Calculated properties

DFT-r2SCAN predicts that Ga7As6Sb (I-4m2, #119) has a formation enthalpy of -0.41 eV atom⁻¹.

DFT-PBEsol predicts that PbInFeF6 (P3m1, #156) has a formation enthalpy of -2.05 eV atom⁻¹.

r2SCAN-L gives BaPd2Au4 (I4/mmm, #139) (remark: doubtful: it includes the strain energy of another functional's geometry) a formation enthalpy of -0.42 eV atom⁻¹.

PET-MAD-S 1.6 (machine-learned potential) gives Y2Rh3Zn (R-3m) a formation enthalpy of -0.81 eV atom⁻¹.

DFT-PBEsol predicts that VTaNb (P3m1, #156) has a formation enthalpy of 0.07 eV atom⁻¹.

WC predicts that Mn2WCo3Pt3Ni3 (P-1, #2) (remark: doubtful: it includes the strain energy of another functional's geometry) has a formation enthalpy of -0.14 eV atom⁻¹.

MACE-MPA-0 (machine-learned potential) predicts that NdScSi (I4/mmm) has a formation enthalpy of -0.62 eV atom⁻¹.

DFT-PBEsol gives Rb2NaTiOF5 (I4mm, #107) a formation enthalpy of -3.06 eV atom⁻¹.

DFT-r2SCAN gives TaTiPd2 (P4mm, #99) a formation enthalpy of -0.49 eV atom⁻¹.

vdW-DF-C09 predicts that VMoSi4 (C2/m, #12) (remark: doubtful: it includes the strain energy of another functional's geometry) has a formation enthalpy of -0.52 eV atom⁻¹.

DFT-HSE06 gives Rb2AuCuSe2 (C2/m, #12) (remark: doubtful: it includes the strain energy of another functional's geometry) a formation enthalpy of -0.85 eV atom⁻¹.

DFT-HSE06 predicts that HfCuGa (Immm, #71) (remark: doubtful: it includes the strain energy of another functional's geometry) has a formation enthalpy of -0.37 eV atom⁻¹.